{"formula": "triclinic Zr₃MgLa₂Sr₂O₁₂", "sg": "P1", "case": "temperature: 300", "xc": "Boltzmann equation in the hybrid HSE06", "direction-averaged lattice thermal conductivity κ_lat at room temperature from the HSE06 phonon BTE [W/mK]": 3.01, "smallest principal value of the HSE06 BTE lattice thermal conductivity tensor at room temperature [W/mK]": 2.72, "ratio of maximum to minimum directional lattice thermal conductivity at room temperature from the Boltzmann transport equation with HSE06": 1.17, "mean relative phonon linewidth at room temperature (BTE, HSE06) [%]": 3.14, "κ_C/(κ_P + κ_C) at room temperature (phonon BTE, HSE06) [%]": 19.15}
{"formula": "BaAuO2", "sg": "C2/m", "xc": "HSE06", "computed band gap [eV]": 2.74}
{"formula": "Nb2CAs MAX phase", "sg": "P63/mmc", "case": "(10-11) surface", "xc": "r2SCAN", "surface formation energy [J/m²]": 1.96}
{"formula": "B2 iron rhodium", "xc": "phonons alone in PBEsol, with the spins held in order, at 300 K", "mean free path of conduction electrons at room temperature limited by lattice vibrations alone [nm]": 67.1, "phonon-limited electrical resistivity at room temperature [uOhm cm]": 3.41}
{"formula": "Bi2Ru2O7", "sg": "Fd-3m", "case": "wavelength: 633, thickness: 10", "xc": "PBEsol, from the optical spectrum", "Drude plasma frequency [eV]": 1.04}
{"formula": "trigonal GdLa₂O₃", "sg": "P-3m1", "case": "(10-11) facet", "xc": "r2SCAN", "work function φ [eV]": 2.63}
{"formula": "AgZn2InTe4", "sg": "I-42m", "xc": "r2SCAN", "volumetric mass density [g/cm^3]": 5.74, "energy above the convex hull of competing phases [meV atom⁻¹]": 10, "atomization energy per atom [eV per atom]": 2.62}
{"formula": "cubic Ni₆Pr₁₂Sb", "sg": "Im-3", "xc": "r2SCAN", "volume [A^3/atom]": 27.4}
{"formula": "orthorhombic InZnAu₅", "sg": "Cmcm", "xc": "r2SCAN", "incompressibility [GPa]": 126}
{"formula": "cubic Cd₄OSe₃", "sg": "P-43m", "xc": "HSE06", "computed direct gap E_g^dir [eV]": 0.78, "computed band gap including spin-orbit coupling [eV]": 0.67, "volumetric mass density [g/cm^3]": 5.79, "energy above the convex hull of competing phases [meV atom⁻¹]": 79}
{"formula": "orthorhombic AuGeTe", "sg": "Pmn2₁", "xc": "r2SCAN+D4", "heat of formation [eV per atom]": -0.02}
{"formula": "sigma-nickel(II) pyrophosphate", "xc": "r2SCAN+U", "modulus of rigidity (G) [GPa]": 73, "E-modulus [GPa]": 186}
{"formula": "tetragonal Ag₂RbAsS₄", "sg": "I-42m", "xc": "HSE06", "heat of formation [eV per atom]": -0.45}
{"formula": "trigonal Co₂BiO₆", "sg": "P-31m", "case": "wavelength: 633, thickness: 10", "xc": "r2SCAN", "color coordinate b*": -2, "C* (CIE L*C*h)": 4, "planar-surface α_s [%]": 62, "light transmittance τ_v of a layer of thickness 10 nm under daylight illumination [%]": 59, "hyperbolic bandwidth [eV]": 0.00, "variation of reflectance R with polarisation at 633 nm [points]": 5}
{"formula": "alpha-TiY₂O₅", "xc": "r2SCANh, of the electrons alone, at long wavelengths", "birefringence δ": 0.033, "refr. index": 1.975}
{"formula": "tetragonal ZnCd₄O₅", "sg": "I-4", "xc": "Boltzmann equation in r2SCAN", "off-diagonal share of the lattice thermal conductivity at room temperature from r2SCAN Boltzmann transport [%]": 2.55, "κ_L,max/κ_L,min at room temperature (r2SCAN, BTE)": 1.07, "smallest principal value of the lattice thermal conductivity tensor at room temperature from the Boltzmann transport equation with r²SCAN [W/mK]": 7.49, "mean relative phonon linewidth at room temperature (r2SCAN) [%]": 1.3, "lattice thermal conductivity (κ_xx + κ_yy + κ_zz)/3 at room temperature (r2SCAN, BTE) [W/mK]": 7.84}
{"formula": "tetragonal CuLiO", "sg": "I4/mmm", "case": "temperature: 300, carriers: holes, doping: 19", "xc": "r2SCAN", "ratio of the maximum p-type power factor along the best axis to the worst-axis power factor at the same carrier concentration (AMSET, 300 K)": 3.0, "dimensionless figure of merit at room temperature, optimized over hole concentration, for an assumed phonon thermal conductivity": 0.08, "valence-band deformation potential [eV]": 0.6, "ε_inf specified in the AMSET settings": 5.5, "ε_static as supplied to AMSET": 7.9, "effective energy of the polar optical phonons [meV]": 66}
{"formula": "Sr2Au2Sn", "sg": "P4/mbm", "xc": "r2SCAN+rVV10", "net magnetization [μB/atom]": 0.00}
{"formula": "rhombohedral indium fluoride (InF₃)", "sg": "R-3c", "xc": "HSE06", "lattice thermal conductivity κ_a at room temperature (Boltzmann transport, HSE06 hybrid functional) [W/mK]": 2.61, "κ_L along b at room temperature (BTE, HSE06) [W/mK]": 2.61, "κ_L,c (300 K, BTE, HSE06) [W/mK]": 3.49, "thermal-conductivity-weighted median phonon mean free path at room temperature from HSE06 BTE calculations [nm]": 8.1, "direction-averaged LTC in the isotopically pure limit at room temperature (phonon BTE at the HSE06 level) [W/mK]": 2.90, "4ph share of the total scattering rate of heat-carrying phonons at room temperature (HSE06 phonon BTE) [%]": 23.1}
{"formula": "monoclinic AsS₂", "sg": "C2/m", "xc": "a fit to the RPA's screening (on r2SCAN's bands)", "inverse screening length [Å⁻¹]": 1.25}
{"formula": "rhombohedral LaTlS₂", "sg": "R-3m", "xc": "HSE06, with r2SCAN's spin-orbit correction", "computed absorber energy bandgap (E_g) in the photodiode [eV]": 2.53}
{"formula": "trigonal ZnMgSeS", "sg": "P3m1", "xc": "r2SCAN+rVV10", "lattice thermal conductivity along the most conductive direction at room temperature (BTE, r2SCAN) [W/mK]": 18.85}
{"formula": "InTi₂N MAX phase", "xc": "r2SCAN", "intrinsic resistivity at 300 K [uOhm cm]": 33.6}
{"formula": "monoclinic SrSnAs₂O₈", "sg": "C2/m", "xc": "HSE06, of the electrons alone, at long wavelengths", "birefringence δ": 0.029, "refr. index": 1.702}
{"formula": "gamma-calcium orthogermanate", "case": "(011) facet", "xc": "r2SCAN", "surface formation energy [J/m²]": 1.17}
{"formula": "Ti2Ge3Si", "sg": "Amm2", "case": "spin-orbit: if heavy", "xc": "linear response in r2SCAN", "electron-phonon mass enhancement parameter λ at the r2SCAN level, after any spin-orbit coupling correction": 0.19}
{"formula": "tetragonal PtLa₂O₄", "sg": "I4/mmm", "xc": "r2SCAN, with independent particles", "thin-film extinction coefficient (k) at λ = 193 nm": 1.22, "film RI at 193 nm": 2.17, "thickness for OD 3 at 193 nm [nm]": 86}
{"formula": "orthorhombic Pt₂Se₃", "sg": "Pmmn", "xc": "optB86b-vdW", "volume [A^3/atom]": 23.5}
{"formula": "alpha-copper(II) orthovanadate", "case": "temperature: 300", "xc": "HSE06", "4ph share of the total scattering rate of heat-carrying phonons at room temperature (HSE06 phonon BTE) [%]": 10.2, "thermal-conductivity-weighted median phonon mean free path at room temperature from HSE06 BTE calculations [nm]": 25.5}
{"formula": "hexagonal cadmium sulphide (CdS)", "sg": "P6₂22", "xc": "Boltzmann transport at a constant relaxation time (r2SCAN's bands fitted to HSE06's, with spin-orbit coupling)", "power factor S²σ at optimal electron doping at 600 K for a relaxation time of 10 fs [μW/(cm K²)]": 4.3, "best-axis power factor S²σ at optimal electron doping at 600 K for a relaxation time of 10 fs [μW/(cm K²)]": 4.3, "p-type PF_max (600 K, τ = 10 fs) [μW/(cm K²)]": 7.6, "(S²σ)_max for hole doping along the highest-PF axis (CRTA, τ = 10 fs, T = 600 K) [μW/(cm K²)]": 28.2, "hole conductivity effective mass at p = 10²¹ cm⁻³ and 600 K [m0]": 0.93, "p-type Seebeck coefficient S (CRTA, p = 10²¹ cm⁻³, T = 600 K) [μV/K]": 63.9}
{"formula": "orthorhombic Ni₄KP₂", "sg": "Cmmm", "xc": "r2SCAN", "volume [A^3/atom]": 15.7}
{"formula": "triclinic AgOF", "sg": "P-1", "xc": "r2SCAN", "volumetric mass density [g/cm^3]": 5.28, "energy above the convex hull of competing phases [meV atom⁻¹]": 48, "atomization energy per atom [eV per atom]": 2.93}